Calculated properties

[PW6B95-D3(BJ)//ωB97X-D3(BJ)] pre-reactive complex of the abstraction WOF4 + CH3 → WOF3 + CH3F in the gas phase, spin-1/2 state (remark: not checked against measurements; strong spin-orbit coupling is left out): enthalpy minus the summed enthalpies of the isolated reactants, all at 298 K = -28.1 kJ/mol
[rev-vdW-DF2//r2SCAN+rVV10] NiO(100) at zero adsorbate coverage, etch step *Ni + *OH + HCl(g) → *Ni-Cl + H2O(g) (HCl turning OH into H2O; once the site has reacted with 1 HCl), 1.38 nm² surface cell (remark: not checked against measurements; no Hubbard U): ΔE_ads before reaction (negative if bound) = -0.47 eV, ΔEr from isolated reactants to desorbed products = -0.31 eV, reaction energy from the separated reactants to the adsorbed products, before desorption = -0.24 eV, reaction energy of the product desorption step = -0.06 eV
[r2SCAN meta-GGA] Cu replacing Si at the (114)[1-10] STGB in C11b WSi2, solute replacing Si at 1.7 Å from the GB plane, coverage of 1 atom per 0.82 nm² (remark: not checked against measurements): bulk-to-segregation-site energy difference for the solute, substitutional in bulk WSi2 as reference (negative = exothermic segregation) = -0.86 eV
[rev-vdW-DF2] cyclo[CH2CH2CH2CH2CH2CH]_ads → cyclo[CH2CH2CH2CH2CHCH]_ads + H_ads at the cobalt (0001) surface (remark: this method missed its lab check): energy barrier for the surface reaction from the adsorbed initial state = 0.28 eV
[optB88-vdW//rev-vdW-DF2] reaction TiCp(NH)Cl* → TiCpCl* + NH* on N/Ti-terminated TiN(100) (remark: the same calculation in rev-vdW-DF2 missed its lab check): energy barrier for the surface reaction from the adsorbed initial state = 2.42 eV
[DFT-LDA] O-doped wurtzite GaN with O on 6.25% of anion sites and charge-compensating vacancies on 2.08% of cation sites, fully relaxed Ga47N45O3 supercell, single-domain (remark: not checked against measurements): 33 component of the piezoelectric stress tensor e = 0.78 C/m², 31 component of the piezoelectric stress tensor e = -0.50 C/m², 15 component of the piezoelectric stress tensor e = -0.33 C/m², piezoelectric stress constant e31,f of a clamped thin film = -0.69 C/m²
[HSE06 hybrid DFT] AlN (aluminum nitride), Ge substitutional on N, M_tot = 1 μ_B at q = +4, M_tot = 2 μ_B at q = +3 (remark: one charge is never the lowest (negative U); an unsure charge correction; such energies were too low in their lab check): vertical luminescence energy for conduction-band electron capture, initial defect charge +4 = 3.02 eV, vertical photoionisation energy for hole release from charge state +4 = 2.58 eV
[rev-vdW-DF2//r2SCAN+rVV10] amorphous Si3N4 with 4.3 NH2 and 4.3 NH per nm², tetrakis(tert-butoxo)hafnium adsorbed, 2.33 nm² cell (remark: not checked against measurements; one patch of a glass that a learned potential made; the slab has a lower form): molecular adsorption energy, E(surface + molecule) − E(surface) − E(molecule) = -1.13 eV
[RPBE//rev-vdW-DF2] elementary step *CH3N → *CH3 + *N on the Hf/N-terminated (100) facet of HfN (remark: the program warned about an electronic state): energy barrier for the surface reaction from the adsorbed initial state = 2.46 eV
[rev-vdW-DF2] adsorbate-free W(110) surface, ordered monolayer of the carboxylic acid C13H10O2 (R-COOH → RCOO* + ½ H2, R = biphenyl-4-yl), 1-molecule cell, 3.54 molecules/nm² (remark: not checked against measurements; a carboxylate has bent over, and binds through its carbon too): energy of reaction per attached molecule starting from the unfunctionalised substrate and the gas (negative if downhill) = -2.76 eV, areal reaction energy ΔE/A (uncoated surface and gas as reference, ΔE < 0 favorable) = -9.8 eV/nm²
[r2SCAN+rVV10//rev-vdW-DF2] ring-opening step cyclo[CCCCHCH]* -> CCHCHCC* on the Ru(10-15) surface (remark: not checked against measurements): reaction energy relative to isolated adsorbed species, without coadsorbate interactions = -1.26 eV
[LAK on r2SCAN geometries] amorphous InGaZnO_x (In/Ga/Zn molar ratio 5/1/3), In atom (bonded to 6 O; 3.51 Å from the defect) at an O vacancy holding one H (charge +1; as H on metal; the missing O was bonded to 3 In and 1 Zn; nearest metals In at 2.0 Å, In at 2.2 Å, Zn at 2.2 Å, In at 2.7 Å and In at 3.5 Å) (remark: such values missed their lab check, which had only other elements; a learned potential made the glass): C_Q(¹¹⁵In) = -229 MHz
[r2SCAN-D4//PBE0-D3(BJ)] gas-phase reaction Al(NEtMe)3 + H2S → Al(NEtMe)2(SH) + HNEtMe (remark: not checked against measurements; the reactants first form a complex; the barrier from the reactants' complex may be much higher): one-step barrier height in enthalpy at 298 K with respect to the free reactants = -27.4 kJ/mol
[DD-PBE0 on HSE06 geometries] baddeleyite-type hafnium oxide, H–Al complex (H_i–Al_Hf), charge -1, spin 1/2, about C1 symmetry, nucleus: Hf with 7 O at 2.07 to 2.23 Å, 3.26 Å from the atom with the most spin (remark: hardly checked against measurements for such a metal; this charge is never the stable one; the orbital term is left out, and may be large; the isotropic part lacks core polarization): isotropic hyperfine coupling constant of ¹⁷⁷Hf = -16.6 MHz, ¹⁷⁷Hf anisotropic hyperfine parameter b (A∥ = a + 2b) = 5.16 MHz
[RPBE//r2SCAN+rVV10] clean GaAs(111)B-(2×2) surface, reaction GaCH3(g) → GaCH3* (adsorption of a growth species), 1.66 nm² surface cell (remark: not checked against measurements; a bond of the slab itself opens): adsorption energy Ead (more negative means stronger binding) = -1.09 eV
[RPBE//r2SCAN+rVV10] clean dimer-reconstructed Si(001)-2×1, four dimers per supercell, reaction GeH4(g) → GeH3* + H* (dissociative adsorption) at the two atoms of one dimer (bare Si and bare Si), 1.18 nm² surface cell (remark: r2SCAN+rVV10 missed its lab check on barriers): surface reaction barrier from the adsorbed reactant, E_act = 0.21 eV, apparent activation energy (TS relative to the separated reactants) = 0.30 eV, reverse activation barrier Ea(rev) = 2.08 eV, energetic span of the reaction path (largest rise from any state to a later one) = 0.30 eV